Simulation summary

formula & symmetry & system & method & remark & result \\
\hline
the aqueous cleavage of the Si-Si bond of Si(SiH3)F2-SiH3 (a cluster model of silicon) by OH⁻ & - & no further explicit waters, etchant at 1 mol/L, associative path & ωB97M-V/SMD//B3LYP-D4 & this method missed its lab check; no saddle was found, so a constrained structure stands in for it; with so few waters the separated reactants lie too high, so the etchant seems too reactive & Gibbs free energy of the first transition state (Si-O bond formation) relative to the separated reactants at 25 °C 18.8 kJ mol⁻¹ \\
reaction AlH(CH3)2* → AlH(CH3)* + CH3* on Al-terminated γ-TiAl(110) precovered with 8.8 Cl per nm² & - & 1.37 nm² cell & rev-vdW-DF2 & this method missed its lab check on clean surfaces' barriers; the layer has a lower arrangement that the search missed; the surface itself rearranges; counts from the reactant's rearranged layer; the top may be too high, as its layer is in a higher form than the reactant's; the search may have missed a lower arrangement of the layer; may include a further rebuilding of the surface; the layer is metastable & saddle-point energy with respect to the gaseous reactant -0.92 eV \\
(101) surface of α-cristobalite SiO$_{2}$ with 4.9 Q³ silanols/nm² & - & band of the Hf-O stretch of O bonded to C and Hf (mixed with the bend of OH bonded to Hf and Si; one mode per cell) at the reacting site after the step O-HfCl3* + MeOH → O-HfCl2(OMe)* + HCl (earlier: HfCl4 binds at O-H and loses Cl as HCl), 1.6 nm² cell & r2SCAN+rVV10 & such values missed their lab check in r2SCAN+rVV10; the product may have lower forms; less sure, as it couples to atoms that were held & harmonic frequency 501 cm-1; harmonic frequency with H replaced by D 474 cm-1 \\
Mo adatom on free-standing monolayer MoSi$_{2}$N$_{4}$ & - & - & hybrid DFT (HSE06) & not checked against measurements & E$_{form}$ (neutral, bcc Mo reference) 5.26 eV \\
Hf(NEtMe)4 adsorbed on bare Ti(0001) & - & coverage 0.64 per nm², intact & r2SCAN+rVV10 & the slab's magnetism is unchecked; the slab's magnetism is probably much exaggerated; at best metastable, as a reacted form is lower in r2SCAN+rVV10 & shortest Hf-Ti bond length between adsorbate and surface 2.87 Å; shortest C-Ti bond length between adsorbate and surface 2.49 Å; shortest N-Ti bond length between adsorbate and surface 2.14 Å; shortest H-Ti bond length between adsorbate and surface 2.06 Å; largest Δd(Hf-N) on adsorption 0.226 Å; largest Δd(C-H) on adsorption 0.099 Å \\
gas-phase ligand-exchange reaction Zr(CH$_{3}$)F$_{3}$ + Al(CH$_{3}$)$_{3}$ → Zr(CH$_{3}$)$_{2}$F$_{2}$ + Al(CH$_{3}$)$_{2}$F & - & - & collision-limit rate theory on PW6B95-D3(BJ)//ωB97X-D3(BJ) & not checked against measurements; no saddle was found, and the real rate may be far lower; the pair may be trapped as a complex & upper bound on log10(k$_{∞}$/cm³ molecule⁻¹ s⁻¹) at 100 °C -11.9; upper bound on log10(k$_{∞}$/cm³ molecule⁻¹ s⁻¹) at 200 °C -11.1; upper bound on log10(k$_{∞}$/cm³ molecule⁻¹ s⁻¹) at 300 °C -10.6; upper bound on log10(k$_{∞}$/cm³ molecule⁻¹ s⁻¹) at 400 °C -10.3 \\
4H-silicon carbide & P6$_{3}$mc & F$_{\mathrm{i}}$-Be$_{\mathrm{Si}}$, 4H polytype, charge 0, spin 1/2, on the hexagonal site of Si, about Cs symmetry, nucleus: Si with 4 C at 1.84 to 1.89 Å, 1.84 Å from the atom with the most spin & hybrid DFT (HSE06) & the isotropic part lacks core polarization & weakest principal silicon-29 hyperfine coupling 27.1 MHz; ²⁹Si principal hyperfine coupling constant (intermediate in magnitude) 28.7 MHz; largest-magnitude principal value of the ²⁹Si hyperfine tensor 31.0 MHz \\
F-decorated O vacancy near the interface of amorphous Al$_{2}$O$_{3}$ on amorphous SiO$_{2}$ & - & 0.5 Å into the amorphous SiO2 from interface 1 & HISS & one site in one model; shallow levels aren't counted; includes a wider rearrangement of the stack & equilibrium trap charge state with E$_{F}$ at E$_{v}$ of a-Al$_{2}$O$_{3}$ 1 e; equilibrium defect charge in the n-type limit, E$_{F}$ = E$_{C}$ of amorphous Al$_{2}$O$_{3}$ -1 e \\
complex of Ga(C$_{2}$H$_{5}$)$_{3}$ with atomic bromine that precedes the gas-phase abstraction yielding Ga(CH$_{3}$CH)(C$_{2}$H$_{5}$)$_{2}$ and HBr & - & doublet & ωB97X-D3(BJ) & - & entropy with respect to the infinitely separated reactants (298 K, 1 bar) -104.6 J/(mol K); bond length d_Ga–Br of the additional bond between the two reacting species 2.34 Å; MBO(Ga–Br) for the additional bond between reactants 1 and 2 0.95; net charge of the first reactant fragment from Hirshfeld population analysis 0.28 e; α minus β electron population on the first reactant's atoms 0.97 \\
product complex of the gas-phase silylation Rh(acac)(cod) + SiHCl3 → Rh(SiCl3)(cod) + Hacac & - & singlet; Hacac: acetylacetone (enol), acac: acetylacetonate, cod: 1,5-cyclooctadiene & ωB97M-V//ωB97X-D3(BJ) & not checked against measurements & enthalpy relative to the separated reactants at 298 K -16.4 kJ mol⁻¹ \\
transition state for F penetration into the Si-terminated IrSi(011) surface & - & axes b < a < c, 1.3 F atoms/nm², between its most stable site on the surface and that up to 2.15 Å deep & rev-vdW-DF2 & the saddle leads to a state with a displaced host atom & vertical position of F above the clean surface's outermost atoms -1.01 Å; F–Si nearest-neighbour distance 1.81 Å; F–Ir nearest-neighbour distance 2.15 Å; net charge on fluorine (Bader partitioning) -0.81 e \\
amorphous indium gallium zinc oxide with an atomic ratio of In:Ga:Zn = 1:1:4 & - & O atom (bonded to 2 In and 2 Zn; 3.10 Å from the defect) at an O vacancy (charge 0; the missing O was bonded to 1 Ga and 2 Zn; nearest metals Ga at 1.5 Å, Zn at 1.7 Å, Zn at 2.2 Å, Zn at 3.1 Å and Zn at 3.2 Å) & HSE06 on r2SCAN geometries & such values missed their lab check; a learned potential made the glass & ¹⁷O QCC (C_Q) 1.83 MHz \\
RuAl & Pm-3m & free-standing 1.83 nm diameter [110] nanowire, 84 atoms per repeat, as Al42Ru42 & DFT (r2SCAN) & magnetic here, unlike the bulk, perhaps spuriously & average relaxation-induced bond strain with respect to the ideal as-cut geometry -0.8 %; maximum transverse internuclear separation d$_{max}$ in the wire 17.6 Å \\
Si dangling bond (backed by two Si and one O) with added SH near the interface of La-doped HfO2/SiO2 on Si(001) & - & 0.4 Å into the Si from interface 4, the lower (001) face of Si against SiO2 & DFT (r2SCAN) & one site in one model; its depth differs with its charge; this method missed its lab check & bond length S-H (q = 0) 1.345 Å; harmonic-approximation S-H stretch wavenumber ν̃ at q = 0 2666 cm-1; fundamental S-H stretch frequency (anharmonic), charge state 0 2571 cm-1; harmonic ν(S-D) at q = 0 1914 cm-1; anharmonic S-D stretch wavenumber at charge state 0 1865 cm-1 \\
cubic Ru (ruthenium metal) & Fm$\bar{3}$m & in uniaxial strain normal to (110), lateral lattice held & DFT (r2SCAN) & - & small-strain longitudinal modulus 630 GPa \\
gas-phase abstraction Ni(dmap)2 + CH$_{3}$ → Ni(CH$_{3}$N(CH$_{3}$)CH$_{2}$C(CH$_{3}$)O)(dmap) + CH$_{4}$ & - & dmap: 1-dimethylamino-2-propoxide & ωB97M-V//ωB97X-D3(BJ) & this method missed its lab check on activation energies & activation enthalpy ΔH‡ at 298 K for the doublet pathway from isolated reactants 20.2 kJ mol⁻¹ \\